{"compound": "dinickel silicide", "space_group": "No. 62", "system": "randomly placed Ni atoms on Si sites, defect site fraction 6.2/100 overall, 19% on Si sites, spin-polarized with FM initial guess", "method": "GGA-PBEsol", "shortest distance from Si to the nearest Si [Å]": 2.79, "shortest distance from Si to the nearest Ni [Å]": 2.24, "shortest distance from Ni to the nearest Ni [Å]": 2.33}